Q: What does DFT-HSE06 give for Rb3Pm2AcTe6 (space group C2/m) (remark: 4f levels left out)?
A: The theoretical direct gap E$_g$^dir is 2.59 eV.

Q: What does r2SCAN+rVV10 give for K$_2$Cd$_3$Cl$_8$ (space group C2/m, monoclinic)?
A: The theoretical direct gap E$_g$^dir is 4.37 eV.

Q: What does DFT-HSE06 give for CsBiCr$_2$O$_8$ (space group C2/m, monoclinic)?
A: The theoretical direct gap E$_g$^dir is 3.17 eV, the theoretical E$_g$^SOC is 2.61 eV and the theoretical spin-orbit-corrected direct band-gap energy is 3.08 eV.

Task: estimate the DFT-HSE06 result for ZrNb$_3$O$_6$ (space group R$\bar{3}$, rhombohedral).
Answer: theoretical direct gap E$_g$^dir 2.18 eV and theoretical E$_g$^SOC 1.94 eV

Task: estimate the DFT-HSE06 result for BaAg$_2$SiSeS$_3$ (space group Cm, monoclinic).
Answer: theoretical direct gap E$_g$^dir 2.43 eV and theoretical E$_g$^SOC 1.81 eV

Q: What does DFT-HSE06 give for ordered K$_{0.5}$Na$_{0.5}$InCl$_4$ (space group I$\bar{4}$, tetragonal)?
A: The theoretical direct gap E$_g$^dir is 4.80 eV and the theoretical E$_g$^SOC is 4.78 eV.

Task: estimate the DFT-HSE06 result for C$_{12}$H$_{11}$FO$_4$S (space group P$\bar{1}$, triclinic).
Answer: theoretical direct gap E$_g$^dir 4.56 eV and theoretical E$_g$^SOC 4.50 eV

Task: estimate the DFT-HSE06 result for C$_{13}$H$_{16}$I$_2$N$_4$O (space group P$\bar{1}$, triclinic).
Answer: theoretical direct gap E$_g$^dir 2.75 eV, theoretical E$_g$^SOC 2.58 eV and theoretical spin-orbit-corrected direct band-gap energy 2.58 eV

Task: estimate the DFT-HSE06 result for EuVF6 (space group R-3).
Answer: theoretical direct gap E$_g$^dir 1.04 eV

Q: What does DFT-HSE06 give for Pa$_2$SeCl$_8$ (space group C2/m, monoclinic)?
A: The theoretical direct gap E$_g$^dir is 2.71 eV, the theoretical E$_g$^SOC is 2.39 eV and the theoretical spin-orbit-corrected direct band-gap energy is 2.43 eV.

Q: What does DFT-HSE06 give for Ba$_2$SnSe$_2$S$_2$ (space group P2$_1$/m, monoclinic)?
A: The theoretical direct gap E$_g$^dir is 2.61 eV, the theoretical E$_g$^SOC is 2.57 eV and the theoretical spin-orbit-corrected direct band-gap energy is 2.57 eV.

Q: What does r2SCAN+rVV10 give for C$_5$H$_8$N$_4$O (space group P2$_1$/c, monoclinic)?
A: The theoretical direct gap E$_g$^dir is 4.19 eV.

Q: What does DFT-HSE06 give for C4H4N2S2 (space group P21/c)?
A: The theoretical direct gap E$_g$^dir is 3.37 eV and the theoretical E$_g$^SOC is 3.28 eV.

Q: What does DFT-HSE06 give for La6Sb4O12Se3 (space group Fd-3m)?
A: The theoretical direct gap E$_g$^dir is 1.76 eV, the theoretical E$_g$^SOC is 1.73 eV and the theoretical spin-orbit-corrected direct band-gap energy is 1.73 eV.

Task: estimate the DFT-HSE06 result for Na2Ni(PO4)F (space group P21/c).
Answer: theoretical direct gap E$_g$^dir 5.77 eV

Task: estimate the DFT-HSE06 result for Cs2AgYF6 (space group Fm-3m).
Answer: theoretical direct gap E$_g$^dir 5.58 eV and theoretical E$_g$^SOC 5.25 eV